## BiAsSe3 (R3m), Sb substituting for As, 1 in 7
PBE0 results
remark: doubtful: the cells may differ in a second way, such as a distortion that only some of them made, so their differences needn't come from the stated change
calculated widest gap near the Fermi level: 1.704 eV
calculated gap between filled and empty levels: 1.704 eV

## ScTi2VO6 (R3, no. 146), Vac_{Sc}^0, 40-atom host supercell
HSE03 results
net spin moment of the cell: 13 μB
largest spin moment on one atom: 2.478 μB

## Cu2ZnSiO4 (C2/m)
SCAN+rVV10 results
mean electron effective mass: 0.53 electron masses

## Zr2Pt2SSe7 (P3m1, no. 156)
GFN1-xTB (tight binding) results
remark: doubtful: it relaxed to a cell whose proportions differ from the given one's by over 8%
density of states within about 0.4 eV of the Fermi level: 0.986 states/eV per atom

## V5S8 (C2/m), Mn substituting for V (site 3 of 3), 1 in 10
r²SCAN results
substitution energy: 0.1 eV

## Hg2ZnSTe2 (I-4m2, no. 119), Se_{S}, site fraction 1/5
PET-OMat-S (machine-learned potential) results
substitution energy: -0.2 eV

## TiAl3N4 (I4/mmm), neutral Al-on-Ti antisite, 40-atom cell, from the pure elements
GGA-PBEsol results
formation energy: 0.1 eV

## CaV2O6 (C2/m, no. 12), Cd_{V}, site fraction 1/6
GGA-PBEsol results
net spin moment of the cell: 3 μB
largest spin moment on one atom: 1.012 μB

## Mg2LaSi2 (P4/mmm, no. 123), Zn_{Si}, site fraction 1/16
BEEF-vdW results
density of states within about 0.4 eV of the Fermi level: 0.363 states/eV per atom

## ZrNi2Si2 (I4/mmm, no. 139), Zn_{Si}, site fraction 1/10
vdW-DF results
density of states within about 0.4 eV of the Fermi level: 0.642 states/eV per atom

## V3Al (P4/mmm), (110) surface, 8.6 Å film
SOGGA results
remark: doubtful: it includes the strain energy of another functional's geometry
surface energy: 2.6 J/m²

## BaFeCoP2 (I-4m2, no. 119), (1 0 0) surface, 5.6 Å thin film
r²SCAN results
density of states within about 0.2 eV of the Fermi level: 0.405 states/eV per atom
spin polarisation near the Fermi level: -23.68 %
largest spin moment on one atom: 2.374 μB

## La2Au2Al (P4/mbm), (101) surface, 10.8 Å film
HSE results
remark: doubtful: it includes the strain energy of another functional's geometry
surface energy: 1.0 J/m²

## Nb3Te4 (P63/m, no. 176), Pb_{Nb}, site fraction 1/12
HSE results
density of states within about 0.4 eV of the Fermi level: 0.278 states/eV per atom

## Ca2IrCuN (P4/mmm), Sb substituting for Ir, 1 in 6
r²SCAN results
density of states within about 0.4 eV of the Fermi level: 0.316 states/eV per atom

## AgCo2NiF8, (010)-oriented film, thickness ≈ 10 Å, indices referred to the ordered cell, H substituted for the outermost F
GGA-PBEsol results
net magnetic moment: 0.6 μB per atom

## Au (R-3m), (0001) surface, 14.3 Å film
rev-vdW-DF2 results
density of states within about 0.2 eV of the Fermi level: 0.319 states/eV per atom

## BaZnGa (Pnma, no. 62), (0 1 0) surface, 7.3 Å thin film
PET-MAD-S 1.6 (machine-learned potential) results
surface energy: 0.6 J/m²

## Li2BaSrSb2 (P-3m1, no. 164), (11-20) surface, 7.2 Å thin film
DFT-LDA results
remark: doubtful: it includes the strain energy of another functional's geometry
surface energy: 0.7 J/m²

## CaBiO2Cl (P21/m, no. 11), (0 1 0) surface, 8.2 Å thin film
HSE results
mean distance to the nearest neighbour: 2.255 Å
distance between the film's outermost nuclei: 6.215 Å
shortest distance between two atoms: 2.035 Å

## YGaSe2 (R-3m, no. 166), Se_{Ga}^0, 28-atom host supercell
r²SCAN results
mean outward shift of the defect site's first shell of neighbours: 0.052 Å
largest shift of a host atom: 0.058 Å

## La2Rh (R-3m, no. 166), (11-20) surface, 8.5 Å thin film
GGA-PBEsol results
density of states within about 0.2 eV of the Fermi level: 1.210 states/eV per atom

## PbSn2Se2Te (P3m1, no. 156), (11-20) surface, 8.6 Å thin film
HISS+SOC results
remark: doubtful: it includes the strain energy of another functional's geometry
surface energy: 0.1 J/m²

## TiCoNiCu, (110)-oriented film, ~8 Å thick, outermost Cu replaced by Mo
HSE results
work function: 4.4 eV

## Ta2VO6 (C2/m, no. 12)
CHGNet 0.3.0 (machine-learned potential) results
remark: without LO-TO splitting
highest zone-center phonon frequency: 790 cm⁻¹

## CrMn2AuN (P2, no. 3), As_{Au}, site fraction 1/6
r²SCAN results
density of states within about 0.4 eV of the Fermi level: 0.398 states/eV per atom
spin polarisation near the Fermi level: 0.50 %
net spin moment of the cell: 0.400 μB
largest spin moment on one atom: 3.610 μB

## WMoGeSi3 (P4/mmm, no. 123), Nb_{W} (next to 2 Ge and 8 Si), site fraction 1/8
GGA-PBEsol results
substitution energy: -0.7 eV

## Cu3SbSe4 (I-42m), Ca substituting for Sb, 1 in 4
r²SCAN results
substitution energy: -2.5 eV

## BaSnO3 (R-3, no. 148), (11-20) surface, 5.7 Å thin film
AM05 results
remark: doubtful: it includes the strain energy of another functional's geometry
surface energy: 0.7 J/m²

## Cr2GaSe4 (Fd-3m), neutral Ar interstitial, 28-atom cell, from the pure elements
r²SCAN results
formation energy: 3.3 eV

## AuIn2Sn2Sb (R-3m, no. 166), (10-10) surface, 9.2 Å thin film
GGA-PBEsol results
density of states within about 0.2 eV of the Fermi level: 0.396 states/eV per atom

## FeTi2O5 (Cmcm, no. 63), (0 0 1) surface, 5.0 Å thin film
GGA-PBEsol results
largest spin moment on one atom: 3.368 μB